Calculated properties

compound  symmetry  system  functional  remark  result
AbBcBbA BcCaCcB to AbBcBbA CaAbAaC sliding transition of a parallel MoSi2N4 bilayer  -  at 1 GPa vertical pressure, sites listed from the bottom up, capitals for anions  LDA  the same calculation in r2SCAN+rVV10 missed its lab check  shear domain wall thickness in the FK model 6.57 nm
a single Ti adatom at an A step (with a square microfacet) of Ag(111)  -  -  transition-state theory on RPBE with r²SCAN+rVV10's prefactor  the same calculation in r2SCAN+rVV10 missed its lab check on barriers; the adatom is metastable, as it's lower once it enters or rearranges the surface; only a scale, as the barrier is under 3 kT  terrace hopping rate per path at 25 °C 4.5e+11 s⁻¹; terrace hopping rate per path at 100 °C 6e+11 s⁻¹; terrace hopping rate per path at 250 °C 8.2e+11 s⁻¹; terrace hopping rate per path at 400 °C 9.7e+11 s⁻¹
the aqueous equilibrium [Ce(H3SiO4)(H2O)7]²⁺ + H3SiO4⁻ ⇌ [Ce(H3SiO4)2(H2O)6]⁺ + H2O  -  ligand, in any protonation state: silicate  ωB97M-V/C-PCM//B3LYP-D4 with no outer waters  the same calculation in ωB97M-V/SMD missed its lab check  decadic logarithm of the complexation constant at 25 °C 15.9
alpha-quartz silica  P3221  Al_Si–Zr_Si pair, total spin moment of 1 μB in the 0 charge state and 0 μB in the -1 charge state  r²SCAN  the pair isn't bound at some charges; this method missed its lab check  acceptor level (-1/0) above E_v 0.95 eV; acceptor level (-1/0) below E_c 5.66 eV
interstitial H in the near-interface region of a pseudomorphic Al0.5Ga0.5N/GaN(0001) heterostructure  -  site in GaN, distance to interface 1 = 2.7 Å, GaN(0001) of Ga polarity next to Al0.5Ga0.5N, q = +1: bound to 1 N, q = -1: bound to 3 Ga  r²SCAN  one site in one model; its depth differs with its charge; the same calculation in HSE06 missed its lab check  +1/-1 trap level above the GaN valence band edge 2.24 eV
low-density amorphous InGaZnO4 (5.24 g/cm³)  -  O atom (neighbours Ga at 1.75 Å (which has 3 O), Zn at 1.98 Å (5 O), Zn at 2.01 Å (4 O); 3.06 Å from the defect) at an O vacancy (charge +2; the missing O was bonded to 2 Ga and 1 Zn; nearest metals Ga at 2.3 Å, Ga at 2.8 Å, Zn at 3.4 Å and In at 4.0 Å)  r²SCAN with a full core hole  such values missed their lab check; a learned potential made the glass  oxygen K-edge absorption threshold shift ΔE relative to the same atom in the absence of the defect -1.94 eV; E_centroid(with defect) − E_centroid(without defect) for the same atom's O K-edge absorption -0.46 eV
clean Ge(111)-(2×2) with adatoms  -  reaction SnH4(g) → SnH3* + H* (dissociative adsorption; SnH3 goes to the Ge rest atom and H to the Ge adatom) at an adatom and the nearest rest atom (bare Ge and bare Ge), lateral cell area of 1.66 nm²  r²SCAN+rVV10  not checked against measurements  adsorption energy before reaction, E(adsorbed) − E(separated) -0.31 eV; overall reaction energy, from the separated reactants to the product -1.30 eV
luzonite Ga0.75Al0.25As  P-43m  H_As, alloy with an ordered atomic arrangement  HSE06  -  r_min(H–Al), charge state q = +2 1.66 Å; magnitude of the H displacement from its lattice site for defect charge +2 0.66 Å; r_min(H–Al), charge state q = 0 1.84 Å; magnitude of the H displacement from its lattice site for defect charge 0 1.26 Å; r_min(H–Ga), charge state q = -2 1.61 Å; magnitude of the H displacement from its lattice site for defect charge -2 1.13 Å